ferroelectric LiNbO3 (space group R3c) / DFT-PBEsol / static εr 38.6 [experiment: static permittivity 28 (single crystal, 298 K, component along modulating field)]
GeSiO4 (space group C2221) / DFT-PBEsol / static εr 4.8
K4ZnAs2 (potassium zinc arsenide) (space group R-3m) / DFT-PBE (remark: doubtful) / static εr 9.0
chalcopyrite magnesium silicon arsenide / DFT-PBEsol (remark: doubtful) / static εr 12.5
ordered Mg1.5Zn0.5SiO4 (space group P-3m1) / DFT-PBEsol / static εr 9.5
thortveitite-type indium disilicate / DFT-PBEsol / static εr 9.4
K2TlBi3S6 (potassium thallium bismuth sulfide) (space group C2/m) / DFT-PBEsol (remark: doubtful: it relaxed to a cell whose proportions differ from the given one's by over 8%) / static εr 47.7
Cs2LiAgCl4 (cesium lithium silver chloride) (space group P4mm) / DFT-PBEsol / static εr 8.2
hafnium disulfide (HfS2) (space group Pca2_1) / DFT-PBEsol / static εr 23.2 [experiment: HfS2 (P-3m1): static permittivity 23.1 (in the basal plane, infrared reflectivity)]
ordered Sc0.5In0.125Al0.125Ga0.25N (space group P2/m) / DFT-PBEsol (remark: doubtful) / static εr 71.7
anatase (titanium dioxide) / DFT-PBEsol / static εr 48.4 [experiment: static permittivity 30 (anatase)]
TiSiN2O (space group Cc) / DFT-PBE / static εr 9.2
Al2InGa3N6 (space group P31m) / DFT-PBEsol / static εr 10.4
Ga2TeS2 (space group P1) / DFT-PBE (remark: doubtful) / static εr 11.9
ordered ScAl0.5In0.5O3 (space group R3) / DFT-PBEsol / static εr 16.0
ordered Al0.25Ga0.75N (space group Pm-3m) / DFT-PBEsol (remark: doubtful) / static εr 41.1